Compound, Space group, System, Theory, Remark, Result
V2MnIn5, "P4/mbm, #127", -, r²SCAN, -, largest atomic moment 3.78 μB; magnetisation 0.00 T; size of the spin polarisation at Fermi level 0.00 %; lead of parallel spins over the best other order -157.5 meV per magnetic atom
DyPtAu, P-62m, (10-10) surface, r²SCAN, -, work function 3.29 eV
SrIrO4, P21/c, -, HSE06, -, calculated least direct gap 2.07 eV
Na2CoAlO4, P2/m, "(110) surface, no spin", r²SCAN, -, surface energy 1.46 J/m²
Bi2PtO5, "Immm, #71", no spin, r²SCAN+rVV10, -, volume 13.5 Å³ per atom
Fe4CoRh3, Im-3m, -, r²SCAN, -, bulk modulus 205 GPa
lithium aluminum telluride, "I-42d, #122", -, HSE06, -, calculated band gap 3.08 eV
Ni3Pt2O7, "P-1, #2", -, r²SCAN, -, net moment 0.00 μB per atom
Fe2V2O7, "Fdd2, #43", -, r²SCAN+U, -, largest atomic moment 3.34 μB; magnetisation 0.00 T; lead of parallel spins over the best other order -2.3 meV per magnetic atom
ZnSn2Sb2, I41/amd, (103) surface, r²SCAN+rVV10, -, work function 4.48 eV
Nd2Fe3CoSi4, C222, "double counting: fixed, bands: r2scan, kelvin: 600", r²SCAN+DMFT at 600 K with a fixed double counting, 4f levels left out, "magnetic ions' share of the states at the poorer edge of the gap by DMFT, taken as 0 if there is no gap or a wide band sets it 0.00 %"
NiPd2, "I4/mmm, #139", "double counting: fixed, bands: pbesol, kelvin: 600", PBEsol+DMFT at 600 K with a fixed double counting, -, "magnetic ions' share of the states at the poorer edge of the gap by DMFT, taken as 0 if there is no gap or a wide band sets it 0.00 %"